Formula	Symmetry	System	Functional	Remark	Result
amorphous Si<sub>2</sub>N<sub>2</sub>O network	-	reaction Si-N + CH3OH → Si-OCH3 + H-N of one molecule with one Si-N bond, one representative 1.69 Å bond, attacked Si coordinated by 1 O and 3 N, leaving N by 3 Si at 90° and 156° to that bond	rev-vdW-DF2 on r²SCAN+rVV10 geometries	not checked against measurements; a learned potential made the glass; other bonds change too	energy of the molecular precursor state relative to the gas-phase molecule plus the empty glass 1.74 eV
W (tungsten)	Im-3m	ordered alloy formed by replacing 1 out of every 16 W atoms with Li, neutral W<sub>15</sub>Li supercell, space group Pm-3m, uniaxial tension along [100], transverse stresses relaxed	RPBE	not checked against measurements; earlier instabilities weren't tested	theoretical tensile strength, taken at the first true-stress peak 24.1 GPa; ε<sub>eng</sub> at peak tensile stress 15 %; relative change in ideal tensile strength (ITS) compared with the undoped material -12.0 %
homogeneous gas reaction in which ZrF<sub>4</sub> and BCl<sub>3</sub> swap ligands to yield ZrClF<sub>3</sub> and BCl<sub>2</sub>F	-	-	transition-state theory with Eckart tunneling on r²SCAN-D4//ωB97X-D3(BJ)	not checked against measurements; overstated, as the saddle lies below the reactants	log10 of the high-pressure-limit rate constant (cm³ molecule⁻¹ s⁻¹) at 100 °C -12.6; log10 of the high-pressure-limit rate constant (cm³ molecule⁻¹ s⁻¹) at 200 °C -12.8; log10 of the high-pressure-limit rate constant (cm³ molecule⁻¹ s⁻¹) at 300 °C -12.9; log10 of the high-pressure-limit rate constant (cm³ molecule⁻¹ s⁻¹) at 400 °C -13.0
Ga_Hf defect near the interface between amorphous HfO<sub>2</sub> and the amorphous In<sub>3</sub>GaZn<sub>2</sub>O<sub>8</sub> beneath it	-	at a depth of 0.1 Å in amorphous In<sub>3</sub>GaZn<sub>2</sub>O<sub>8</sub> from interface 1, 6-fold coordinated by O	hybrid DFT (HSE06)	one site in one model; a metastable level; the glass itself may hold the carrier; involves a charge at which the stack's own anions bond to each other; this method missed its lab check; includes rebonding	ΔQ between the relaxed geometries of charge states +1 and 0 5.2 amu^½ Å
alpha-quartz SiO2	P3221	C on Si's site next to interstitial K, charge 0, spin 1/2, about C1 symmetry, nucleus: O with 1 C at 1.38 Å, 1 Si at 1.64 Å and 1 K at 2.80 Å, 1.38 Å from the atom with the most spin	r²SCAN on HSE06 geometries	-	nuclear quadrupole coupling constant of ¹⁷O -9.07 MHz; site spin magnetisation (Voronoi-cell integration) 0.086 electrons
TiB<sub>2</sub> (titanium diboride)	P6/mmm	Ir replacing Ti	DFT (r2SCAN)	not checked against measurements; may not be converged with the cell's size	dissolution energy of Ir with elemental bulk Ir and Ti as reference states 5.31 eV
diffusion of H along the Mo(110)–TiN(111) coincidence boundary, TiN being N-terminated	-	14:13 supercell match, relative rotation 0.8°, with the strain (0.2% and -2.7%) applied to TiN	RPBE	the same calculation in r2SCAN missed its lab check; an idealized interface	Q ∥ [-111] (incl. any defect formation) 0.66 eV; Q ∥ [1-12] (incl. any defect formation) 0.66 eV; activation energy difference relative to bulk diffusion, along the easiest direction 0.51 eV; Q<sub>gb</sub>,min − Q<sub>bulk</sub> + E<sub>seg</sub> -0.19 eV
α-Al<sub>2</sub>O<sub>3</sub>(0001) after hydroxylation, with 5.1 OH/nm² in terminal and 5.1 OH/nm² in bridging positions	-	Si atom (in ClH2Si; bonded to 2 H and Cl, and to O of the surface) of reacted SiH2Cl2 (split into ClH3OSi (with OH from the slab, with no bond to the surface) and Cl (on Al)), 0.73 nm⁻² coverage	r²SCAN ΔSCF on r²SCAN+rVV10 geometries	its lab check passed, but had no case like this; other products may be lower	E<sub>B</sub>(Si 2p3/2) (adsorbate-free surface E<sub>vac</sub> = 0, calibrated to one experimental line) 107.45 eV
decomposition of surface-bound CH<sub>3</sub>OH to surface-bound CH<sub>3</sub>O and H on Ir(111) with 7.8 coadsorbed Cl atoms per nm²	-	surface cell area 1.03 nm²	r²SCAN+rVV10//rev-vdW-DF2	the same calculation in rev-vdW-DF2 missed its lab check on clean surfaces' barriers; the layer rearranges into a higher form than its reference, and a lower one may exist; the search may have missed a lower arrangement of the layer	reaction barrier measured from the adsorbed reactant 1.55 eV; reverse reaction barrier with respect to separately adsorbed products 0.38 eV; E<sub>TS</sub> − E(gas-phase reactant) 0.73 eV; ΔΔE_TS (covered − clean, each vs. gas phase) 0.86 eV
HfC (hafnium carbide)	Fm-3m	vacancy-mediated Pd diffusion, substituting for C, as a complex with a vacant C site	DFT (r2SCAN)	-	local magnetic moment on Pd in the most stable configuration 0 Bohr magnetons; ΔV<sub>rel</sub> (ground state) 15.4 Å³; closest Pd-Hf contact in the lowest-energy structure 2.48 angstrom; closest Pd-C contact in the lowest-energy structure 3.22 angstrom
monoclinic arsenic telluride	-	Li replacing As, 4i lattice site, nearest-neighbour shell of 3 Te atoms, mean separation 2.67 Å	DD-RSH-CAM	spin-orbit coupling matters here, and is left out; this method missed its lab check	E(0/2-) - E<sub>VBM</sub> 0.07 eV; E<sub>CBM</sub> - E(0/2-) 0.53 eV
amorphous In-Ga oxide (In:Ga = 1:2)	-	O atom (bonded to 1 In and 2 Ga; 3.05 Å from the defect) at an O vacancy (charge 0; the missing O was bonded to 3 Ga; nearest metals Ga at 1.6 Å, Ga at 2.0 Å, Ga at 2.1 Å, In at 3.3 Å and Ga at 3.4 Å)	DFT (r2SCAN)	not checked against measurements; a learned potential made the glass; includes a lasting rearrangement of the glass; with the core hole its sign may differ	initial-state chemical shift of the O 1s binding energy from its mean in the defect-free film -0.27 eV; O 1s BE shift (initial state only, same atom, defective minus pristine) -0.04 eV
reaction Rh(CH2CHCHCH2)(Cp)* → Rh(CH2CHCHCH2)* + (Cp)* on Rh(111) precovered with 10.2 O per nm²	-	surface cell area 1.57 nm²	RPBE//rev-vdW-DF2	the saddle has no imaginary mode on a rigid slab; the top lies below the separated reactants or products	E<sub>TS</sub> − E(gas-phase reactant) 1.34 eV; ΔΔE_TS (covered − clean, each vs. gas phase) 1.94 eV
shorted parallel-plate capacitor made of (0001)-oriented WZ Al<sub>0.67</sub>Sc<sub>0.33</sub>N and (111)-oriented, titanium-terminated TiN electrodes	-	8 cation planes thick, ordered alloy with zigzag chains of the rarer cation, rock-salt TiN strained to fit the film, abrupt single-domain model, with Hf in place of all the outermost cations at its top interface, polarized away from the top interface	TASK on r²SCAN+rVV10 geometries	not checked against measurements; the electrode is strained by up to 5.6%	top-interface n-type SBH change from its stoichiometric value 0.12 eV
NbSi<sub>2</sub> (niobium disilicide)	P6<sub>2</sub>22	Ru solute, Δμ<sub>i</sub> ≤ 0 and vacancy E<sub>f</sub> ≥ 0 as the only bounds on the rich limits, no limits from other compounds	optB86b-vdW on r²SCAN geometries	not checked against measurements	activation energy for interstitial diffusion at equilibrium under Nb-rich conditions, referenced to the most stable site 3.37 eV; activation energy for interstitial diffusion at equilibrium under Si-rich conditions, referenced to the most stable site 4.97 eV
polar orthorhombic (Pca21) Hf0.5Zr0.5O2 with La on 3.12% of the cation sites and H on 1.56% of the anion sites	-	stress-free, one quasi-random Zr16Hf15LaO63H cell	DFT (LDA)	not checked against measurements	lattice parameter a 5.207 angstrom; lattice parameter b 5.015 angstrom; c lattice parameter 5.033 angstrom
wurtzite gallium nitride	P6<sub>3</sub>mc	Fe replacing Ga complexed with a N interstitial, minimum-energy configuration at every charge state	hybrid DFT (HSE06)	not checked against measurements	E(1+/0) - E<sub>VBM</sub> 1.59 eV; pressure coefficient of ε(+1/0) − E<sub>V</sub> -9 meV/GPa; shift per unit pressure of the (+1/0) trap depth measured from the conduction band edge, E<sub>C</sub> − E<sub>T</sub> 47 meV/GPa
amorphous indium-gallium oxide (1:5 In:Ga)	-	O atom (of a hydroxyl; neighbours Ga at 1.96 Å (which has 5 O), In at 2.13 Å (6 O); H at 0.989 Å; 0.99 Å from the defect) at interstitial H (charge +1; as a hydroxyl; nearest metals Ga at 2.5 Å, Ga at 2.6 Å, In at 2.7 Å, Ga at 3.2 Å and Ga at 3.4 Å)	LAK with a full core hole on r²SCAN geometries	such values missed their lab check; a learned potential made the glass; includes a lasting rearrangement of the glass	ΔE<sub>onset</sub> (O K-edge XAS, relative to the same atom without the defect) 1.20 eV; O K-edge NEXAFS centroid shift referenced to the same atom without the defect 0.93 eV
amorphous oxide with a metal composition of In:Ga:Zn = 5:1:3	-	In atom (bonded to 6 O; to 5 O without the defect; 2.47 Å from the defect) at an O vacancy (charge +2; the missing O was bonded to 2 In and 1 Ga; nearest metals In at 1.4 Å, In at 2.5 Å, Zn at 2.9 Å, Ga at 3.0 Å and Zn at 3.3 Å)	HSE06 on r²SCAN geometries	such values missed their lab check, which had only other elements; a learned potential made the glass; includes a lasting rearrangement of the glass	¹¹⁵In quadrupolar coupling constant C_Q 171 MHz
Si<sub>0.5</sub>Ge<sub>0.5</sub>(100)-p(2×2) buckled dimers + 1.6 Cl/nm² (adsorbed on the bare surface)	-	reaction HCl(g) → Cl(surface) + 1/2 H2(g), 1.23 nm² surface cell	RPBE//r²SCAN+rVV10	r2SCAN+rVV10 missed its lab check on metals; one random arrangement of the alloy	mean energy change of the reaction on going from zero to this coverage -1.20 eV
bixbyite In2O3	Ia-3	N on O's site next to Zn on In's site, charge +2, spin 1, on the In site with 6 O at a mean 2.19 Å, about C1 symmetry, nucleus: In with 5 O at 2.09 to 2.18 Å, 2.68 Å from the atom with the most spin	DD-PBE0 on HSE06 geometries	the isotropic part lacks core polarization	A<sub>iso</sub>(¹¹⁵In) -19.6 MHz; b(¹¹⁵In) (A∥ = a + 2b) 4.66 MHz
1L-Al<sub>2</sub>Se<sub>3</sub> (α-In<sub>2</sub>Se<sub>3</sub> type)	-	in a form that is polar, but stacked as AbBaC, on its own relaxed lattice	DFT-PBEsol	not checked against measurements	energy difference ΔE with respect to the polar phase 2.25 meV per 5-atom cell
amorphous oxide with a metal composition of In:Ga:Zn = 3:2:1	-	O atom (neighbours Ga at 1.85 Å (which has 4 O), Zn at 1.95 Å (4 O), In at 2.23 Å (5 O); 2.53 Å from the defect) at interstitial H (charge -1; as H on metal; nearest metals In at 1.8 Å, Zn at 2.1 Å, Ga at 2.7 Å, Zn at 3.1 Å and Ga at 3.5 Å)	HSE06 on r²SCAN geometries	such values missed their lab check; a learned potential made the glass; usually not the lowest form at this charge	electric quadrupole coupling constant C_Q of the O-17 nucleus 5.82 MHz; asymmetry parameter η of the electric field gradient tensor 0.53
wurtzite zinc oxide	-	Br replacing O, charge state +1, free-carrier scattering neglected, defect concentration 1 × 10²⁰ cm⁻³	r²SCAN + T-matrix and Boltzmann transport	this method missed its lab check on dopants that give free carriers; the defect's scattering is probably a little low	average defect scattering rate of 1.5 THz phonons from the force-constant difference alone 1.9 ns⁻¹; average defect scattering rate of 2 THz phonons from the force-constant difference alone 19 ns⁻¹; average defect scattering rate of 3 THz phonons from the force-constant difference alone 59 ns⁻¹; average defect scattering rate of 4 THz phonons from the force-constant difference alone 52 ns⁻¹
bilayer of HfSSe (Se-Hf-S from the bottom) on ZrS<sub>2</sub> in AbC BaC stacking	-	stacking order: bottom → top, anions: uppercase, in-plane lattices: strained to match	HSE06-D3(BJ) on r²SCAN+rVV10 geometries	not checked against measurements	potential step (top vacuum minus bottom vacuum) 9.7 mV
F atom elimination upon electron attachment to isolated ZrF<sub>4</sub>(PH<sub>3</sub>) yielding ZrF<sub>3</sub>(PH<sub>3</sub>)⁻ as fragments held weakly together	-	-	B2GP-PLYP-D3(BJ)//ωB97X-D3(BJ)	not checked against measurements	thermodynamic energy threshold E<sub>thr</sub> at 0 K 6.05 eV
HfZrO<sub>4</sub> (HZO)	Pc	Mg replacing Hf complexed with W replacing Hf, polar orthorhombic phase, alternating Hf/Zr (001) layers, charge state 0	DFT (r2SCAN)	-	Bader effective charge of an individual O atom at a distance of 0.9 Å from the defect center -1.08 e; Bader effective charge of an individual O atom at a distance of 2.0 Å from the defect center -1.33 e; Bader effective charge of an individual O atom at a distance of 2.4 Å from the defect center -1.35 e; Bader effective charge of an individual O atom at a distance of 2.5 Å from the defect center -1.24 e; mean Bader charge on 2 O atoms at 2.6 Å from the defect centre -1.27 e; Bader effective charge of an individual O atom at a distance of 2.9 Å from the defect center -1.38 e
Si dangling bond (backed by three O) with Sb in place of the Si near the interface of SiO2 on Si(110)	-	4.3 Å deep in a-SiO<sub>2</sub>, measured from interface 2	HISS	one site in one model; shallow levels aren't counted	Fermi-level-independent charge state within the band gap of Si 0.00 e
one H atom on free-standing graphene with a single C vacancy whose 3 rim atoms are replaced by N	-	-	rev-vdW-DF2 on r²SCAN+rVV10 geometries	barely checked against measurements	E(host) + E(free atom) − E(host + atom) at the lowest-energy site 4.85 eV; adsorption energy referenced to ½ H<sub>2</sub>, at the deepest site -2.43 eV; energy of the most stable site referenced to the pristine-sheet adatom -3.91 eV
FeF3(01-12) at its fivefold site	-	reaction Fe* + 3 F* + Hacac(g) → Fe vacancy + FeF2(acac)(g) + HF(g) at a top Fe atom (originally bonded to 5 F), 1.33 nm² cell	ωB97M-V//r²SCAN+rVV10	r2SCAN+rVV10 missed its lab check on which materials etch	overall reaction energy per atom removed 3.84 eV
bare Ru(0001)	-	one impact of a neutral 50 eV Ar atom, incident along the normal, aimed at a point 0.1 Å from the highest Ru atom, on a line that passes 0.10 Å from Ru at the top and 1.48 Å from Ru 2.0 Å below the top, slab at 0 K	DFT (r2SCAN)	not checked against measurements; one trajectory, not a mean	residual energy change ΔE (relaxed slab and departed species at rest minus unperturbed slab and free projectile) 7.92 eV
bare zinc-blende ZnS(110)	-	etch step COF2(g) → COF (on 1 S) + F (on 1 Zn) (COF2 breaking its C-F bond), 1.22 nm² surface cell	transition-state theory on rev-vdW-DF2//r²SCAN+rVV10	not checked against measurements; a lower path may exist	base-10 logarithm of the forward rate per unoccupied site in s⁻¹, from the gas at 1 Torr, 25 °C -8.0; base-10 logarithm of the forward rate per unoccupied site in s⁻¹, from the gas at 1 Torr, 250 °C -4.2; base-10 logarithm of the forward rate per unoccupied site in s⁻¹, from the gas at 1 Torr, 600 °C -1.9; log10(k/s⁻¹) from the adsorbed state at 25 °C -2.9; log10(k/s⁻¹) from the adsorbed state at 250 °C 3.4; log10(k/s⁻¹) from the adsorbed state at 600 °C 6.8